Calculated properties

Crystal, Symmetry, Case, measured, Theory, Remark, Surface formation energy [J/m^2]
monoclinic Ge1 S3 Sc6(100) surface, "P21/m, no. 11", -, -, r2SCAN+rVV10, -, 1.2
CsCa3O, P4/nmm, (001) surface, -, r2SCAN meta-GGA, -, 0.1
chalcopyrite MgSiAs2, I-42d, (116) surface, -, r2SCAN+rVV10, -, 1.0
monoclinic S1 Se1 Ta1(001) surface, "C2, no. 5", -, -, r2SCAN+rVV10, -, 0.1
Ta2MoN5, Cmcm, (011) surface, -, r2SCAN+rVV10, -, 1.4
orthorhombic Ni1 Rh2(013) surface, "Immm, no. 71", -, -, r2SCAN meta-GGA, -, 2.0
hcp Cd(10-10) surface, -, -, Cd (phase not stated): mean surface energy 0.67 J/m² (573 K), r2SCAN+rVV10, -, 0.8
cubic Ru2 Si1 Zr1(210) surface, "Fm-3m, no. 225", -, -, r2SCAN meta-GGA, -, 2.5
cubic Al1 Rh2 Zn1(331) surface, "Fm-3m, no. 225", -, -, r2SCAN meta-GGA, -, 2.3
tetragonal B1 F5 Ni1(314) surface, "I-4, no. 82", -, -, r2SCAN+U, -, 0.3
Fe2MnSi, Fm-3m, (100) surface, -, r2SCAN meta-GGA, -, 2.2
monoclinic C18 Cu1 K4 N18 O18 Rb13(111) surface, "C2, no. 5", -, -, r2SCAN meta-GGA, -, 0.2
monoclinic Cu2 O11 V4(10-1) surface, "C2/m, no. 12", -, -, r2SCAN+U+rVV10, -, 0.5
Ag2CdSiSe2S2, C2, (201) surface, -, r2SCAN meta-GGA, -, 0.4
rhombohedral F2 Nb5 S8(0001) surface, "R3m, no. 160", -, -, r2SCAN+rVV10, -, 0.1
monoclinic C5 Cs1(10-1) surface, "C2/c, no. 15", -, -, r2SCAN+rVV10, -, 0.3
sulvanite-type Cu3NbS4(100) surface, -, -, -, r2SCAN meta-GGA, -, 0.5
trigonal Ca2 Cs1 H2 N1(0001) surface, "P-3m1, no. 164", -, -, r2SCAN+rVV10, -, 0.4
tetragonal Hf1 Mg1 S4 Zn1(102) surface, "P4122, no. 91", -, -, r2SCAN+rVV10, -, 0.8
orthorhombic I1 Pb1 Sb1 Se1 Te1(100) surface, "Pnma, no. 62", -, -, r2SCAN+rVV10, -, 0.2
monoclinic Cu2 O2 Pb1(11-1) surface, "C2/c, no. 15", -, -, r2SCAN meta-GGA, -, 0.5
orthorhombic Ge2 Ir2 Mg1 Pt1(103) surface, "Pnma, no. 62", -, -, r2SCAN meta-GGA, perhaps lowered by a distortion, 1.3
FeB-type ZrSi(110) surface, -, -, -, DFT (PBEsol), -, 2.0
Gd2B5, P21/c, (111) surface, -, r2SCAN meta-GGA, -, 1.5
rocksaline MgWN2(10-10) surface, -, -, -, r2SCAN meta-GGA, -, 2.8
PbGe53, F-43m, (311) surface, -, r2SCAN meta-GGA, may be polar, 1.2
tetragonal Hg1 Li2 S6 Sn1 Zn2(001) surface, "P-4, no. 81", -, -, r2SCAN meta-GGA, -, 0.5
orthorhombic As1 La1 Te1(102) surface, "Pnma, no. 62", -, -, r2SCAN+rVV10, may be polar, 0.9
monoclinic Hf3 La2 N6(131) surface, "C2/m, no. 12", -, -, r2SCAN meta-GGA, -, 0.9
hexagonal H2 In1 La1 Ru1(10-12) surface, "P63/mmc, no. 194", -, -, r2SCAN meta-GGA, -, 1.0
BaPbHf2O6, R3, (11-23) surface, -, r2SCAN meta-GGA, -, 1.3
triclinic Cs2 Ge5 La3 Se7 Y3(001) surface, "P1, no. 1", -, -, r2SCAN meta-GGA, -, 0.2